Simulation summary

Q: What does DFT-HSE06 give for YAuTe2 (P3m1)?
A: The computed smallest valence-to-conduction band separation at the same k-point is 1.09 eV and the bandgap calculated with spin–orbit coupling (SOC) is 0.88 eV.

Q: What does DFT-HSE06 give for TlIrS2 (R-3m, no. 166)?
A: The computed smallest valence-to-conduction band separation at the same k-point is 1.41 eV.

Task: estimate the DFT-HSE06 result for Na2CdSiSe4 (P-42_1m, no. 113).
Answer: computed smallest valence-to-conduction band separation at the same k-point 2.89 eV and bandgap calculated with spin–orbit coupling (SOC) 2.58 eV

Q: What does DFT-HSE06 give for WSi2N4 (P63/mmc)?
A: The computed smallest valence-to-conduction band separation at the same k-point is 3.00 eV and the bandgap calculated with spin–orbit coupling (SOC) is 2.55 eV.

Task: estimate the DFT-HSE06 result for LiVO2(OH)2 (P1, no. 1).
Answer: computed smallest valence-to-conduction band separation at the same k-point 5.15 eV

Task: estimate the DFT-HSE06 result for CuGeAsS (Pca21).
Answer: computed smallest valence-to-conduction band separation at the same k-point 1.19 eV and bandgap calculated with spin–orbit coupling (SOC) 1.00 eV

Q: What does DFT-HSE06 give for Li11Mg2N5 (P6_3/mmc, no. 194)?
A: The computed smallest valence-to-conduction band separation at the same k-point is 3.64 eV.

Q: What does DFT-HSE06 give for Y3Cu3Sb4 (I-43d)?
A: The computed smallest valence-to-conduction band separation at the same k-point is 0.70 eV.

Task: estimate the DFT-HSE06 result for K3Cu3W2S7 (P2_1, no. 4).
Answer: computed smallest valence-to-conduction band separation at the same k-point 0.65 eV and bandgap calculated with spin–orbit coupling (SOC) 0.61 eV

Q: What does DFT-HSE06 give for Lu2Y2C3 (C2, no. 5)?
A: The computed smallest valence-to-conduction band separation at the same k-point is 1.12 eV and the bandgap calculated with spin–orbit coupling (SOC) is 1.11 eV.

Q: What does DFT-HSE06 give for Cs2PbTe2 (Ibam)?
A: The computed smallest valence-to-conduction band separation at the same k-point is 2.16 eV and the bandgap calculated with spin–orbit coupling (SOC) is 1.80 eV.

Q: What does DFT-HSE06 give for Li2PbTeO6 (R-3, no. 148)?
A: The computed smallest valence-to-conduction band separation at the same k-point is 3.45 eV and the bandgap calculated with spin–orbit coupling (SOC) is 3.40 eV.